DFT results

At the r²SCAN level, O_i in a-In-Ga-Zn-O (In:Ga:Zn = 1:4:1) (charge -2, as an oxide ion, with O bonded to Ga at 1.88 Å, Zn at 1.99 Å, Zn at 2.06 Å, Ga at 2.22 Å) (remark: a learned potential made the glass) shows a highest harmonic wavenumber of the defect's atoms, with the host held of 543 cm-1 and a Bader charge of that O of -1.30 e.